DFT results

Al$_2$SiS [I-42d, tetragonal] by r2SCAN → ΔE$_f$ -0.45 eV per atom